DFT results

DFT (r2SCAN) predicts that Si4 Ta1 W1 (C2/m) has a 400–700 nm absorption cross section per volume of a sphere in water in the small-particle limit of 6.7 μm²/μm³ and a 700–1350 nm absorption cross section per volume of a sphere in water in the small-particle limit of 6.0 μm²/μm³.
DFT (r2SCAN) gives Cu2 Mn1 S4 Zn1 (I-42m) (remark: metallic, and in good metals electrons carry most of the heat) a Pugh ratio (K/G) of 3.56, a longitudinal speed of sound of 4.98 km s⁻¹, a shear-wave speed cs of 2.25 km s⁻¹, a mean sound velocity vm of 2.54 km s⁻¹, a θD of 286 K and a minimum phonon thermal conductivity of 0.75 W/m·K.
DFT (r2SCAN) predicts that Hf2 Rh1 Ru1 (Pmma) has an occupation n_5d per Hf atom of 2.9, a centroid of the occupied Hf 5d PDOS (EF = 0) of -3.36 eV, an occupation n_4d per Ru atom of 7.4, a centroid of the occupied Ru 4d PDOS (EF = 0) of -3.11 eV, an occupation n_4d per Rh atom of 8.3 and a centroid of the occupied Rh 4d PDOS (EF = 0) of -3.56 eV.
DFT (r2SCAN) gives Y6GeTe2S3 (C2/m) a bulk modulus of 76 GPa.
DFT (r2SCAN) gives Ni2 Sn1 Sr1 (R-3m) a 400–700 nm absorption cross section per volume of a sphere in water in the small-particle limit of 27 μm²/μm³ and a 700–1350 nm absorption cross section per volume of a sphere in water in the small-particle limit of 8.4 μm²/μm³.
r2SCAN+rVV10 predicts that Ba1 Bi2 Sr2 (P-3m1) has an average QTAIM atomic volume of Ba of 32.5 Å3, an average QTAIM atomic volume of Sr of 24.6 Å3 and an average QTAIM atomic volume of Bi of 68.6 Å3.
DFT (r2SCAN) predicts that BaGa2Al2 (P4/nmm) has an occupation n_5p per Ba atom of 5.9, a centroid of the occupied Ba 5p PDOS (EF = 0) of -13.67 eV, an occupation n_4s per Ga atom of 1.1, a centroid of the occupied Ga 4s PDOS (EF = 0) of -6.53 eV, an occupation n_4p per Ga atom of 2.5 and a centroid of the occupied Ga 4p PDOS (EF = 0) of -2.91 eV.
r2SCAN+rVV10 predicts that BaAuAs2 (Cmcm) has an unscreened Drude plasma energy of 4.74 eV, a lowest principal unscreened plasma frequency of 1.75 eV, an energy of the lowest plasmon mode of 11.68 eV, a solar absorptance αs (opaque) of 48 %, a daylight transmission at 10 nm thickness of 46 % and a hyperbolic window width of 1.08 eV.
DFT (r2SCAN) gives filled skutterudite LaRu4As12 (Im-3) a 400–700 nm absorption cross section per volume of a sphere in water in the small-particle limit of 5.6 μm²/μm³ and a 700–1350 nm absorption cross section per volume of a sphere in water in the small-particle limit of 1.4 μm²/μm³.
DFT (r2SCAN) predicts that Ca3 O6 Rh1 (R-3) has a calcium electric field gradient (Vzz) of -1.74 ×10²¹ V/m², a η of the EFG at Ca of 0.19, a magnitude of the Ca quadrupole coupling constant of 1.72 MHz and a highest Ca NQR frequency of 0.367 MHz.
DFT (r2SCAN) predicts that Cu2 Ge2 Th1 (I4/mmm) has a 400–700 nm absorption cross section per volume of a sphere in water in the small-particle limit of 12 μm²/μm³ and a 700–1350 nm absorption cross section per volume of a sphere in water in the small-particle limit of 5.1 μm²/μm³.
DFT (r2SCAN) predicts that Ag2 As1 S2 (Pc) has a single-crystal elastic constant C46 of -4.5 GPa.
r2SCAN+rVV10 gives Au1 Te2 Y6 (Pnma) a volume scaling exponent of the magnetic moment of 2.60 and a K of 62.9 GPa.
DFT (r2SCAN) gives CuAuGa2O4 (P-6m2) a calculated bandgap of 0.7 eV.
DFT (r2SCAN) predicts that N4 Np1 Y2 (Pbam) has a net spin moment of 0.0 Bohr magnetons per atom.
r2SCAN+U gives Cr1 O24 P6 Ti2 V3 (P1) an E_f of -2.6 eV/atom.